[DFT (r2SCAN)] cesium zinc arsenide (CsZn4As3) [P4/mmm], (001) slab: surface energy γ = 0.3 J m-2
[G0W0 from r2SCAN (with r2SCAN's spin-orbit coupling added)] lithium indium telluride (LiIn5Te8) [P-42m]: computed min. direct gap (G0W0, incl. SOC) = 1.42 eV, computed Eg,dir − Eg (G0W0+SOC) = 0.00 eV